Simulation summary

With DFT-r2SCAN, we obtain for Mn4SnSe8 (R-3m, #166) a log moment slope with log volume of 0.34 and a hydrostatic bulk modulus of 32.2 GPa.
Calculations on Mn3Ni5 (Cmmm, #65) with DFT-r2SCAN yield a log moment slope with log volume of 0.66 and a hydrostatic bulk modulus of 167 GPa.
With r²SCAN+U, we obtain for bismuth nickel manganese oxide (P21/c, #14) a log moment slope with log volume of 0.23 and a hydrostatic bulk modulus of 134 GPa.
With DFT-r2SCAN, we obtain for Ti6RhGa (Amm2, #38) a log moment slope with log volume of 2.01 and a hydrostatic bulk modulus of 128 GPa.